Crystal  Symmetry  Method  Enthalpy of mixing ΔH_mix from the P4/mmm end members Cs₂GaH₄F and Cs₂GaH₄Cl [meV/atom]
Cs₄Ga₂H₈ClF  I4/mmm  HSE06  -8.066